Calculated properties

LDA+SOC predicts that Be$_2$GeSiBi$_4$ (I$\bar{4}$) (remark: doubtful: it includes the strain energy of another functional's geometry) has an E$_{form}$ of 0.34 eV atom⁻¹.
vdW-DF3-opt2 predicts that Au$_2$GeSe$_3$ (Cm) has an E$_{form}$ of 0.01 eV atom⁻¹.
LDA gives MgHg$_4$S$_3$Se$_2$ (R3m) (remark: doubtful: it includes the strain energy of another functional's geometry) an E$_{form}$ of -0.53 eV atom⁻¹.
r2SCAN gives Pt$_4$Pd$_4$Ga (I4/mmm) an E$_{form}$ of -0.25 eV atom⁻¹.
MS1 gives Rb$_2$LiCrI$_6$ (P$\bar{3}$m1) (remark: doubtful: it includes the strain energy of another functional's geometry) an E$_{form}$ of -1.22 eV atom⁻¹.
r2SCAN predicts that TaW$_6$Mo (P4/mmm) has an E$_{form}$ of -0.06 eV atom⁻¹.
vdW-DF3-opt2 predicts that palladium monoselenide (Fm$\bar{3}$m) has an E$_{form}$ of -0.21 eV atom⁻¹.
r2SCAN predicts that HfTi3Bi2P2 (P3m1) has an E$_{form}$ of -0.87 eV atom⁻¹.
HSE06 gives Pb$_2$SnS$_2$Te (P3m1) (remark: doubtful: it includes the strain energy of another functional's geometry) an E$_{form}$ of -0.43 eV atom⁻¹.
PBEsol gives lutetium orthoaluminate (R3m) an E$_{form}$ of -3.23 eV atom⁻¹.
HSE06 gives Pb6Se5Te (P-3m1) (remark: doubtful: it includes the strain energy of another functional's geometry) an E$_{form}$ of -0.58 eV atom⁻¹.
HSE06 gives Ag4In3Sn3 (P3m1) (remark: doubtful: it includes the strain energy of another functional's geometry) an E$_{form}$ of 0.04 eV atom⁻¹.
SevenNet-0 (machine-learned potential) gives PbMg$_2$SeTe$_2$ (P3m1) an E$_{form}$ of -0.78 eV atom⁻¹.
PBEsol gives Ga$_5$AlN$_3$As$_3$ (P3m1) an E$_{form}$ of -0.24 eV atom⁻¹.
LAK gives PdPt$_3$Sn$_8$ (Pm$\bar{3}$m) (remark: doubtful: it includes the strain energy of another functional's geometry) an E$_{form}$ of -0.29 eV atom⁻¹.
PBEsol predicts that Ti$_3$TaCo$_4$ (P4/mmm) has an E$_{form}$ of -0.35 eV atom⁻¹.
RPA@PBEsol predicts that L12 PtNi$_3$ (Pm$\bar{3}$m) (spins ferromagnetic) (remark: doubtful: it includes the strain energy of another functional's geometry) has an E$_{form}$ of -0.09 eV atom⁻¹.
HSE06 gives Hf4NbVSe6Te6 (P1) (remark: doubtful: it includes the strain energy of another functional's geometry) an E$_{form}$ of -1.07 eV atom⁻¹.
PET-OMat-S (machine-learned potential) gives Pd$_2$NiSn (P4/nmm) an E$_{form}$ of -0.36 eV atom⁻¹.
WC predicts that CaMg$_2$S$_3$ (C2/m) has an E$_{form}$ of -1.82 eV atom⁻¹.
r2SCAN+rVV10 gives PbIn$_2$SnO$_6$ (R$\bar{3}$) (remark: doubtful: it includes the strain energy of another functional's geometry) an E$_{form}$ of -1.72 eV atom⁻¹.
LDA gives Fe₄UC₄ (I4/m) (remark: doubtful: it includes the strain energy of another functional's geometry) an E$_{form}$ of -0.11 eV atom⁻¹.
BEEF-vdW predicts that BaPt$_2$As (I$\bar{4}$2d) (remark: doubtful: it includes the strain energy of another functional's geometry) has an E$_{form}$ of -0.78 eV atom⁻¹.
Experimentally, Cd3N2 (anti-Tl2O3 type, Ia-3) has a formation enthalpy of 0.336 eV/atom. r2SCAN predicts that cadmium nitride (R$\bar{3}$c) has an E$_{form}$ of 0.43 eV atom⁻¹.
HSE06 predicts that MnAl$_6$Sn$_2$ (P$\bar{6}$2m) (remark: doubtful) has an E$_{form}$ of 0.14 eV atom⁻¹.
SevenNet-0 (machine-learned potential) predicts that HfIrAu (Cmcm) has an E$_{form}$ of -0.69 eV atom⁻¹.
PBEsol predicts that ZrPdAuPb (F$\bar{4}$3m) has an E$_{form}$ of -0.40 eV atom⁻¹.
PBEsol gives Ti$_2$Ag$_3$ (Cmcm) an E$_{form}$ of 0.02 eV atom⁻¹.
r2SCAN predicts that NaYSn2O6 (P4/mmm) has an E$_{form}$ of -2.26 eV atom⁻¹.
r2SCAN predicts that Ta$_2$Ni$_2$GeSi (Pmc2$_1$) has an E$_{form}$ of -0.58 eV atom⁻¹.
rVV10 gives TaNb$_5$C$_3$S$_6$ (Cm) an E$_{form}$ of -0.98 eV atom⁻¹.
PBEsol predicts that LaAuCu$_2$ (Amm2) has an E$_{form}$ of -0.37 eV atom⁻¹.